Computed values

Q: What does PBEsol give for half-Heusler MgCuSn?
A: The formation energy is -0.20 eV per atom.

Task: estimate the r2SCAN result for orthorhombic Ca3NbN3 [No. 63].
Answer: formation energy -1.21 eV per atom

Q: What does LDA give for alpha-tungsten monoboride (remark: doubtful: it includes the strain energy of another functional's geometry)?
A: The formation energy is -0.41 eV per atom.
In experiments on it, the formation enthalpy is -63 kJ/mol (α, tetragonal Bg α-MoB-type, 298 K).

Q: What does PBEsol give for BeCd3Se4 [R3m]?
A: The formation energy is -0.54 eV per atom.